RbBiZnTe3 (Cmcm, #63) | HSE06+D3 | net moment: 0.0 μB per atom
Ti10Si3As3 (P-62m) | DFT (r2SCAN) | net moment: 0.0 μB per atom
NdNiGe2 (Cmcm, #63) | DFT (r2SCAN) (remark: 4f moments left out) | net moment: 0.0 μB per atom
Cs2GeO2 (P-1, #2) | r2SCAN+rVV10 | net moment: 0.0 μB per atom